First-principles data

At the r²SCAN level, V2Ni9Ge (space group P4/mmm) shows a nearest-neighbour bond length d(V–Ni) of 2.46 Å, a NN Ni–Ni separation of 2.48 Å and a nearest-neighbour bond length d(Ni–Ge) of 2.49 Å. According to r²SCAN, Ta3W (space group Cmcm) (remark: metallic, and in good metals electrons carry most of the heat) has a κe (Wiedemann–Franz, 300 K) of 56 W/m-K, a B/G of 3.09, a longitudinal elastic wave velocity (vl) of 4.33 km s⁻¹, a S-wave velocity VS of 2.06 km s⁻¹, a mean acoustic wave velocity of 2.32 km s⁻¹, a ΘD of 266 K and a minimum phonon thermal conductivity of 0.70 W/m-K. At the r²SCAN level, Hf2ZrNi4Ge4 (space group Immm) shows a calculated energy gap of 0.00 eV. According to r²SCAN, orthorhombic Ti₂PdC (space group Cmcm) has a nearest-neighbour bond length d(Ti–C) of 2.08 Å and a nearest-neighbour bond length d(Ti–Pd) of 2.66 Å.